DFT results

When an O atom (bonded to 1 In, 1 Ga and 1 Zn; 3.42 Å from the defect) at interstitial H (charge -1; as a hydroxyl; nearest metals Zn at 2.4 Å, Ga at 2.5 Å, In at 2.5 Å, In at 2.8 Å and Ga at 3.2 Å) in InGaZnO₄ in a low-density amorphous state at 5.53 g/cm³ is calculated with LAK on r2SCAN geometries (remark: such values missed their lab check; a learned potential made the glass; metals trap two of the electrons, and in HSE06 such forms are almost never as stable as charge +1; includes a lasting rearrangement of the glass), the oxygen-17 quadrupolar coupling C_Q is -4.60 MHz.